amorphous phase of In-Ga-Zn-O with 2:1:3 cation stoichiometry, O atom (neighbours Ga at 1.86 Å (which has 4 O), Zn at 1.99 Å (4 O), Zn at 2.09 Å (4 O), In at 2.18 Å (6 O)), quenched, defect-free, sample ID 7, 1 eV broadening applied, energy calibrant: measured ZnO peak / LAK with a full core hole on r²SCAN geometries (remark: such values missed their lab check; a learned potential made the glass) / O K-edge absorption onset at a cross section of 0.25 Mb: 532.72 eV / centre of gravity of the oxygen K-edge X-ray absorption spectrum over 528–548 eV: 538.19 eV / X-ray energy at which the O K-edge absorption has its only peak: 535.0 eV
gaseous Ni(PF3)4, name: tetrakis(trifluorophosphine)nickel / G0W0@ωB97X-D3(BJ)//ωB97X-D3(BJ) (remark: not checked against measurements) / EB of occupied level 13 (numbered from the HOMO, degenerate levels grouped): 38.5 eV / EB of occupied level 14 (numbered from the HOMO, degenerate levels grouped): 40.0 eV
cubic InP [F-43m], Be_In at the In core of the Lomer edge dislocation, Burgers vector 1/2⟨110⟩, line along ⟨110⟩, glide plane (001), core structure: 5/7 ring, one defect per 16.7 Å of line / HSE06 on r²SCAN geometries (remark: the same calculation in r2SCAN missed its lab check in Si; includes the potential of a charged line, which depends on the cell; the crystal between the cell's cores is strongly sheared) / dislocation binding energy for a Fermi level 0.59 eV above the valence band maximum, positive if attractive: 1.07 eV / dislocation binding energy for a Fermi level 0.91 eV above the valence band maximum, positive if attractive: 0.43 eV
C-type Y2O3, vacancy-assisted diffusion of substitutional Hf on Y sites, path: the lowest for long-range travel, charge -2 / HSE (remark: not checked against measurements) / migration barrier Em: 3.53 eV
missing O atom near the interface of a SiO2 film on GaN(1-100), distance to interface 1 = 4.5 Å, in a-SiO2, Si coordination number 2 / HISS (remark: one site in one model; not converged with the cell's size; the same calculation in HSE06 missed its lab check) / Et − Ev (+2/0), GaN: 1.23 eV
free-standing (010) slab of polar orthorhombic (Pca21) HfO2 with 6 cation layers, polar axis: c, biaxial strain: -3%, adsorbates: none / HSE06 on r²SCAN+rVV10 geometries (remark: not checked against measurements; it may have no barrier to the lower form; only metastable) / surface energy per unit area (mean of both faces, relative to the equally strained crystal): 1.89 J/m² / energy relative to the unstrained bulk monoclinic (P21/c) phase: 649.4 meV per cation / absolute vacuum-level difference between the two surfaces: 0.00 eV
4H-SiC [P6_3mc], Be–B complex (Be_Si–B_C), 4H polytype, charge 0, spin 1/2, on the hexagonal site of Si and the quasi-cubic site of C, about Cs symmetry, nucleus: Si with 4 C at 1.86 to 1.90 Å, 3.68 Å from the atom with the most spin, mean of 2 alike / HSE (remark: this charge is never the stable one; probably depends on the cell's size; the isotropic part lacks core polarization) / smallest-magnitude principal value of the ²⁹Si hyperfine tensor: 9.67 MHz / intermediate-magnitude principal value of the ²⁹Si hyperfine tensor: 11.5 MHz / silicon-29 hyperfine interaction along the principal axis of strongest coupling: 11.7 MHz
H3O⁺-assisted cleavage of the Si–O bond by H3PO4 in water for the Si(OH)3-OSiH3 cluster model of SiO2, 1 M pre-complexed etchant, +3 explicit H2O, associative route / r²SCAN-D4/SMD//B3LYP-D4 (remark: this method missed its lab check) / G(reactant complex) − G(separated reactants) at 25 °C: 16.1 kJ mol⁻¹ / Gibbs energy change at 25 °C on going from the separated reactants to transition state 1 (Si-O formation accompanied by 2 H transfers): 65.9 kJ mol⁻¹ / relative Gibbs energy of intermediate 1 (adduct, 25 °C, separated reactants = 0): 54.7 kJ mol⁻¹ / Gibbs free energy of the second transition state (H transfer) relative to the separated reactants at 25 °C: 72.7 kJ mol⁻¹ / Gibbs free energy of the second intermediate (adduct) relative to the separated reactants at 25 °C: 67.4 kJ mol⁻¹ / ΔG(TS3, Si–O cleavage + H transfer) vs. separated reactants at 25 °C: 70.5 kJ mol⁻¹
α-Al2O3 [R-3c], vacancy–Hf complex (V_Al–Hf_Al), charge -1, spin 1/2, about C1 symmetry, nucleus: Hf with 6 O at 1.89 to 2.23 Å, part of the defect, 7.06 Å from the atom with the most spin / HSE / net spin within the atom's Voronoi cell: 0.000 electrons
monoclinic ZrO2, Cl–Al complex (Cl_O–Al_Zr), most favourable atomic arrangement for each defect charge / HSE (remark: the supercell may bias an open shell's anisotropy; unreliable, as a carrier is only weakly bound; not checked against measurements) / ΔE_form at ε_vol = -1.5% (hydrostatic), q = -1, EF at VBM: 122 meV / ΔE_form at ε_vol = +1.5% (hydrostatic), q = -1, EF at VBM: -117 meV / change in defect formation energy at -2% biaxial strain in the (001) plane for charge state -1, with the Fermi level at the VBM: 3 meV / change in defect formation energy at +2% biaxial strain in the (001) plane for charge state -1, with the Fermi level at the VBM: -86 meV / strain-induced shift in formation energy for charge state q = -1 with EF at the valence band maximum, uniaxial stress along [100], ε = -1%: 62 meV / strain-induced shift in formation energy for charge state q = -1 with EF at the valence band maximum, uniaxial stress along [100], ε = +1%: -58 meV
amorphous phase of In-Ga-Zn-O with 2:3:1 cation stoichiometry, Ga atom (bonded to 5 O; 3.16 Å from the defect) at an O vacancy (charge 0; the missing O was bonded to 1 In and 2 Ga; nearest metals Ga at 1.6 Å, In at 1.7 Å, Ga at 2.8 Å, Ga at 3.2 Å and Ga at 3.6 Å) / r²SCAN (remark: not checked against measurements; a learned potential made the glass; includes a lasting rearrangement of the glass; with the core hole its sign may differ) / initial-state ΔBE(Ga 1s) vs. the Ga mean in the defect-free film: 0.24 eV / Ga 1s BE shift (initial state only, same atom, defective minus pristine): -0.09 eV
cubic Ni3Si [Pm-3m], L12-ordered, fully relaxed [100] tensile test / r²SCAN (remark: run without spin, though a magnetic state lies lower at the highest stress; past the first instability in r2SCAN) / stored elastic energy at 35% elongation: 647.6 meV/atom
an O vacancy with added H near the interface of amorphous HfO2 on amorphous In2O3, 0.0 Å into the amorphous HfO2 from interface 1 / TASK (remark: one site in one model; shallow levels aren't counted; the passivant doesn't stay bonded at the defect; the defect moves or rebonds away from this site; its depth differs with its charge) / stable charge state q for any EF in the a-In2O3 gap: 3 e
Ta(NtBu)(NEt2)3 adsorbed on bare GaAs(110), coverage 0.55 per nm², intact / ωB97M-V//r²SCAN+rVV10 (remark: the same calculation in r2SCAN+rVV10 missed its lab check) / electronic adsorption energy ΔE_ads, exothermic negative: -1.71 eV
B diffusion along the coincidence interface of Rh(111) with two sheets of graphene, matched at 13:16 surface cells, rotated by 13.9°, graphene strained by -1.6% and -1.6% / RPBE+D4 (remark: the same calculation in r2SCAN missed its lab check; an idealized interface; its electronic state is unsure; its dispersion energy is unsure) / energy change on segregation from the lowest-energy site in bulk Rh (negative if energetically favourable): -0.70 eV
beta-Ga2O3 [C2/m], Ca on Ga's site next to N on O's site, in its lowest form at each charge / HSE (remark: the supercell may bias an open shell's anisotropy; not checked against measurements) / change in formation energy per unit tensile biaxial strain in the (001) plane for charge state +3 with the Fermi level at the valence band maximum: -243 meV/% / strain sensitivity of the charged-state formation energy at the VBM, q = +3, uniaxial tensile stress along [100], signed per unit tensile strain: 2 meV/%
the aqueous cleavage of the Si-Si bond of SiH(OSiH3)2-SiH3 (a cluster model of silicon's native oxide) by F⁻ with NH4⁺, 3 further explicit waters, etchant at 1 mol/L, its parts already together, associative path / ωB97M-V/SMD//B3LYP-D4 (remark: this method missed its lab check) / relative electronic energy of the pre-reactive complex (separated reactants set to zero): -42.4 kJ mol⁻¹ / electronic energy of TS1 (Si–F bond formation) relative to the isolated reactants: -31.6 kJ mol⁻¹ / Eel(INT1, adduct) − Eel(separated reactants): -51.4 kJ mol⁻¹ / Eel(TS2, Si–Si breaking) − Eel(separated reactants): -12.5 kJ mol⁻¹ / ΔE_elec of INT2 (bond broken, new group on the center) vs. separated reactants: -25.6 kJ mol⁻¹ / ΔE_elec of the third TS (2 H transfers) relative to the isolated reactants: 4.7 kJ mol⁻¹
hexagonal La2O3 [P-3m1], N–F complex (N_O–F_O), charge -1, spin 1/2, on the O site with 6 La at a mean 2.73 Å and the O site with 4 La at a mean 2.39 Å, about Cs symmetry, nucleus: La with 7 O at 2.36 to 2.90 Å, with the most spin, mean of 2 alike / PBEsol on HSE06 geometries (remark: hardly checked against measurements for such a metal; this charge is never the stable one; the defect's images may have set the spin's place; the orbital term is left out, and may be large; the isotropic part lacks core polarization) / A_iso(¹³⁹La): 10.4 MHz / anisotropic HF constant b of ¹³⁹La (defined by A∥ = a + 2b): 5.90 MHz
C diffusion along the Σ11 (113)[1-10] symmetric tilt grain boundary in bcc Mo / RPBE (remark: the same calculation in r2SCAN missed its lab check) / energy barrier for interstitial carbon migration parallel to [1-10]: 1.82 eV / energy barrier for interstitial carbon migration parallel to [33-2]: 4.00 eV
polar orthorhombic (Pca21) ZrO2 with Sc on 12.5% of the cation sites and W on 6.25% of the cation sites, zero stress, one Zr26Sc4W2O64 SQS supercell, coherent switching, oxygen moving across the cation planes, Pbcm pathway / HSE06 on r²SCAN+rVV10 geometries / calculated VBM–CBM gap (at the transition state): 3.48 eV
HfZrO4 [Pc], Sc–F complex (Sc_Hf–F_O), ordered alloy, lowest-energy configuration for each charge state / HSE (remark: not checked against measurements) / formation energy relative to the unstrained crystal at -1.5% hydrostatic volume strain, defect charge 0: 6 meV / formation energy relative to the unstrained crystal at +1.5% hydrostatic volume strain, defect charge 0: -10 meV / ΔE_form (-2% biaxial strain, (001) plane, q = 0): -32 meV / ΔE_form (+2% biaxial strain, (001) plane, q = 0): -2 meV / ΔEf (q = 0) at -1% strain under uniaxial stress along [100]: -4 meV / ΔEf (q = 0) at +1% strain under uniaxial stress along [100]: 1 meV
MoO2Cl2 adsorbed on bare W-terminated WC(0001), molecular adsorbate, areal density 1.14 nm⁻² / r²SCAN+rVV10 (remark: this method missed its lab check; partly dissociated, with a bond stretched by over 18%; at best metastable, as a reacted form is lower in r2SCAN+rVV10) / electronic adsorption energy ΔE_ads, exothermic negative: -4.42 eV
Mg-Ta codoped zincblende GaN with 16.7% and 8.33% of the cations replaced, respectively, fully relaxed, single Ga36Mg8Ta4N48 SQS / r²SCAN+rVV10 / volume per cation site: 23.63 Å³
polar orthorhombic (Pca21) Hf0.5Zr0.5O2 with Y on 12.5% of the cation sites and Mo on 6.25% of the cation sites, zero stress, single Hf13Zr13Y4Mo2O64 SQS, lowest-energy unconstrained switching path found, 32 f.u. reversed / HSE06 on r²SCAN+rVV10 geometries (remark: not checked against measurements; the saddle is unconfirmed) / ΔEsw (switching barrier): 10.1 meV per formula unit